DFT results

G0W0@HSE06 (with r2SCAN's spin-orbit coupling added) predicts that HgMo2Te4 [R-3m] (start: HSE06) has a minimum direct G0W0 band gap with spin-orbit coupling (HSE06 starting point) of 1.33 eV and a G0W0+SOC offset of the lowest direct gap above the band gap (HSE06 starting point) of 0.10 eV.
r2SCAN+D4 predicts that WTe2 [Pnma] has an exfoliation energy of 18.3 meV/Å^2.
hybrid DFT (HSE06) gives Tl2Ce4O11 [P21/c] a computed energy band gap of 3.0 eV.
DFT (r2SCAN) gives CdP2H [P2/c] an atomic volume of 21 Å^3/atom.
derived from HSE06, and from the study of doping limits (r2SCAN, against HSE06's band edges) predicts that monoclinic Ag2CO3 has an energy span from the hole-doping limit to the electron-doping limit of 2.17 eV.
r2SCAN+U+rVV10 predicts that Cs2Lu2Ti3O10 [C2/c] has an atomic volume of 14 Å^3/atom.
r2SCAN+rVV10 gives a (01-11)-oriented surface of Ba2O [P-3m1] an electron work function of 2.6 eV.
DFT (r2SCAN) gives CsCl-type LaCd [Pm-3m] a net magnetic moment μ of 0.2 μ_B/atom.